Computed values

| Formula | Space group | System | Theory | Result |
|---|---|---|---|---|
| orthorhombic Nd4N2Te3 | Pnma, #62 | at 600 K | r2SCAN+rVV10 | lattice thermal conductivity (κ_l) along [100] 0.58 W/mK; phonon thermal conductivity along b 1.0 W/mK; LTC along the c-axis 0.63 W/mK |
| monoclinic ScPdZnO4 | C2/c, #15 | at 300 K | r2SCAN meta-GGA | lattice contribution to the thermal conductivity 20 W/mK; lattice contribution to thermal conductivity in the isotopically pure limit 20 W/mK; lattice thermal conductivity κ_L for 100 nm grains 8.9 W/mK; phononic thermal diffusivity 7.2 mm²/s; C_V/V 2.79 MJ/(m³ K); heat-capacity-weighted mean anharmonic linewidth relative to frequency (%) 1.3 |
| monoclinic Rb3BS3 | P2_1/c, #14 | at 300 K | r2SCAN+rVV10 | lattice contribution to the thermal conductivity 0.51 W/mK; lattice contribution to thermal conductivity in the isotopically pure limit 0.51 W/mK; lattice thermal conductivity κ_L for 100 nm grains 0.46 W/mK; phononic thermal diffusivity 0.41 mm²/s; C_V/V 1.25 MJ/(m³ K); heat-capacity-weighted mean anharmonic linewidth relative to frequency (%) 6.4 |
| NaAg3O2 | Ibam | at 300 K | r2SCAN meta-GGA | lattice contribution to the thermal conductivity 2.3 W/mK; lattice contribution to thermal conductivity in the isotopically pure limit 2.3 W/mK; lattice thermal conductivity κ_L for 100 nm grains 1.9 W/mK; phononic thermal diffusivity 0.99 mm²/s; C_V/V 2.30 MJ/(m³ K); heat-capacity-weighted mean anharmonic linewidth relative to frequency (%) 2.7 |
| orthorhombic NaKSe | Pnma, #62 | at 300 K | r2SCAN+rVV10 | lattice contribution to the thermal conductivity 1.8 W/mK; lattice contribution to thermal conductivity in the isotopically pure limit 1.8 W/mK; lattice thermal conductivity κ_L for 100 nm grains 1.5 W/mK; phononic thermal diffusivity 1.2 mm²/s; C_V/V 1.46 MJ/(m³ K); heat-capacity-weighted mean anharmonic linewidth relative to frequency (%) 2.3 |
| Gd2SnI2 | P-3m1 | at 300 K | r2SCAN+rVV10 | lattice contribution to the thermal conductivity 3.6 W/mK; lattice contribution to thermal conductivity in the isotopically pure limit 3.6 W/mK; lattice thermal conductivity κ_L for 100 nm grains 2.5 W/mK; phononic thermal diffusivity 3.2 mm²/s; C_V/V 1.13 MJ/(m³ K); heat-capacity-weighted mean anharmonic linewidth relative to frequency (%) 0.78 |
| rhombohedral ScLu3O6 | R-3, #148 | at 300 K | r2SCAN meta-GGA | lattice thermal conductivity (κ_l) along [100] 14 W/mK; phonon thermal conductivity along b 14 W/mK; LTC along the c-axis 12 W/mK |
| rhombohedral RuY3O6 | R-3, #148 | at 300 K | r2SCAN meta-GGA | lattice contribution to the thermal conductivity 7.6 W/mK; lattice contribution to thermal conductivity in the isotopically pure limit 7.7 W/mK; lattice thermal conductivity κ_L for 100 nm grains 4.5 W/mK; phononic thermal diffusivity 3.0 mm²/s; C_V/V 2.53 MJ/(m³ K); heat-capacity-weighted mean anharmonic linewidth relative to frequency (%) 1.7 |